Simulation summary

Task: estimate the DFT-PBEsol result for Ta6PtAg (Pm-3).
Answer: lowest optical-branch frequency at the BZ center (negative for an imaginary mode) 85.15 cm^-1

Q: What does DFT-r2SCAN give for MgAg2SiTe4 (I-42m) (under biaxial strain of -3% in the (100) plane)?
A: The lowest optical-branch frequency at the BZ center (negative for an imaginary mode) is 27.17 cm^-1.

Q: What does SevenNet-0+D3(BJ) (machine-learned potential) give for antifluorite dimagnesium carbide (under biaxial strain of +3% in the (001) plane)?
A: The lowest optical-branch frequency at the BZ center (negative for an imaginary mode) is 319.6 cm^-1.

Task: estimate the PET-OMAD-S (machine-learned potential) result for SrGeSe2 (Cm).
Answer: lowest optical-branch frequency at the BZ center (negative for an imaginary mode) -28.34 cm^-1

Q: What does PET-MAD-S 1.6 (machine-learned potential) give for KScIn2I5Cl (P1)?
A: The lowest optical-branch frequency at the BZ center (negative for an imaginary mode) is 23.49 cm^-1.

Q: What does DFT-r2SCAN give for In3Al2P5 (I-4m2) (under biaxial strain of +2% in the (001) plane)?
A: The lowest optical-branch frequency at the BZ center (negative for an imaginary mode) is 60.49 cm^-1, the average high-frequency dielectric constant is 8.720 and the polarization-averaged long-wavelength refractive index is 2.953.

Task: estimate the DFT-PBEsol result for HfTi3O8 (P2/m).
Answer: lowest optical-branch frequency at the BZ center (negative for an imaginary mode) -109.0 cm^-1

Q: What does DFT-PBEsol give for Lu8Si5C (I-4) (on the lattice of Sc8Si5C)?
A: The lowest optical-branch frequency at the BZ center (negative for an imaginary mode) is 58.55 cm^-1.

Q: What does PET-OMat-S (machine-learned potential) give for NbPt2 (Immm)?
A: The lowest optical-branch frequency at the BZ center (negative for an imaginary mode) is 97.18 cm^-1.

Q: What does SevenNet-0 (machine-learned potential) give for MnZnSn (P4/nmm) (remark: not the ground state)?
A: The lowest optical-branch frequency at the BZ center (negative for an imaginary mode) is 75.84 cm^-1.

Task: estimate the DFT-r2SCAN result for V2SiMoC4 (P3m1) (under biaxial strain of -0.5% in the (0001) plane).
Answer: lowest optical-branch frequency at the BZ center (negative for an imaginary mode) 84.32 cm^-1

Q: What does MACE-MPA-0 (machine-learned potential) give for Ta3B2S (P63/mmc)?
A: The lowest optical-branch frequency at the BZ center (negative for an imaginary mode) is 50.33 cm^-1.

Task: estimate the r2SCAN+rVV10 result for PtSeS (P2/m).
Answer: lowest optical-branch frequency at the BZ center (negative for an imaginary mode) 24.74 cm^-1

Q: What does DFT-HSE06 give for A-gadolinia (+1.12% shear deformation between [1-100] and [0001])?
A: The lowest optical-branch frequency at the BZ center (negative for an imaginary mode) is 103.6 cm^-1.

Q: What does DFT-PBEsol give for FrRbAg2Te2 (P-3m1) (+3.38% shear deformation between [11-20] and [1-100])?
A: The lowest optical-branch frequency at the BZ center (negative for an imaginary mode) is 33.86 cm^-1.

Task: estimate the DFT-HSE06 result for BaNiO2 (Cmcm).
Answer: lowest optical-branch frequency at the BZ center (negative for an imaginary mode) -26.07 cm^-1

Task: estimate the DFT-r2SCAN result for CsBaSb (P4/nmm).
Answer: lowest optical-branch frequency at the BZ center (negative for an imaginary mode) 22.26 cm^-1

Task: estimate the DFT-HSE06 result for IrPS (P213) (+3.6% uniaxial strain along [001]).
Answer: lowest optical-branch frequency at the BZ center (negative for an imaginary mode) 136.8 cm^-1

Q: What does DFT-PBEsol give for RuAuZn2 (P4/mmm)?
A: The lowest optical-branch frequency at the BZ center (negative for an imaginary mode) is 101.4 cm^-1, the phonon resistivity ρph perpendicular to c at T = 300 K is 5.031 uOhm cm, the phonon-induced electrical resistivity in the c direction at 300 K is 11.96 uOhm cm, the λ is 0.141 and the 300 K electron mean free path is 20.09 nm.

Task: estimate the rVV10 result for Al5N4 (R-3m).
Answer: lowest optical-branch frequency at the BZ center (negative for an imaginary mode) 114.0 cm^-1

Q: What does N12 give for strontium disulfide (Immm) (in the unit cell of BaS2)?
A: The lowest optical-branch frequency at the BZ center (negative for an imaginary mode) is 81.05 cm^-1.

Q: What does DFT-r2SCAN give for MoP2 (C2/m) (at 9 GPa)?
A: The lowest optical-branch frequency at the BZ center (negative for an imaginary mode) is 193.5 cm^-1.

Q: What does BLYP give for AgGa3As2S2 (P-4m2) (in the unit cell of AgGa3As2Se2)?
A: The lowest optical-branch frequency at the BZ center (negative for an imaginary mode) is 35.01 cm^-1.

Q: What does DFT-PBEsol give for Ta4CoCuAl4 (Amm2)?
A: The lowest optical-branch frequency at the BZ center (negative for an imaginary mode) is 85.82 cm^-1.

Task: estimate the DFT-r2SCAN result for Cu2InAlS2Se2 (C2).
Answer: lowest optical-branch frequency at the BZ center (negative for an imaginary mode) 62.40 cm^-1

Q: What does DFT-PBEsol give for Ta3W5 (Cmmm)?
A: The lowest optical-branch frequency at the BZ center (negative for an imaginary mode) is 143.2 cm^-1, the λ is 0.192 and the 300 K electron mean free path is 23.18 nm.

Task: estimate the DFT-PBEsol result for HfFeNiSi2 (I-4m2) ([001] axis strained by -2.4%, remaining dimensions unchanged).
Answer: lowest optical-branch frequency at the BZ center (negative for an imaginary mode) 143.4 cm^-1

Task: estimate the optB88-vdW result for Pd3Zn (I4/mmm).
Answer: lowest optical-branch frequency at the BZ center (negative for an imaginary mode) 119.3 cm^-1

Task: estimate the PET-OMat-S (machine-learned potential) result for NiAu2CuSn2 (Immm) (16 GPa).
Answer: lowest optical-branch frequency at the BZ center (negative for an imaginary mode) 62.50 cm^-1

Task: estimate the r2SCAN+D3(BJ)-ATM result for RbSc2F7 (Cmmm).
Answer: lowest optical-branch frequency at the BZ center (negative for an imaginary mode) 70.91 cm^-1, average high-frequency dielectric constant 2.348 and polarization-averaged long-wavelength refractive index 1.532

Task: estimate the PET-OMAD-S+D3(BJ) (machine-learned potential) result for beta-arsenic tritelluride (R-3m) (under biaxial strain of +0.8% in the (0001) plane).
Answer: lowest optical-branch frequency at the BZ center (negative for an imaginary mode) 67.53 cm^-1

Q: What does PET-OMAD-S (machine-learned potential) give for Mg6Ga3Si2Ge (C2) (under biaxial strain of -0.8% in the (001) plane)?
A: The lowest optical-branch frequency at the BZ center (negative for an imaginary mode) is 68.06 cm^-1.